β-Ga2O3 (C2/m), C on O's site next to Si on Ga's site, charge 0, at a 3-fold site of O and a 4-fold site of Ga, C1 symmetry, local vibrational mode: the highest of 4, shared by the defect's C and Si
functional: r2SCAN
remark: its lab check passed, but had no case like this
harmonic wavenumber: 991 cm-1
harmonic wavenumber (³⁰Si in place of ²⁸Si at the defect's Si): 984 cm-1
harmonic wavenumber (¹³C in place of ¹²C at the defect's C): 962 cm-1

pristine Ru(0001), band of the skeletal bend at Ti bonded to three N and three Ru (one mode per cell) at the reacting site after the step Ti(NMe2)4 → Ti(NMe2)3* + NMe2*, 1.0 nm² per periodic cell
functional: PBEsol
remark: such values missed their lab check in r2SCAN+rVV10; the product may have lower forms
harmonic wavenumber: 317 cm-1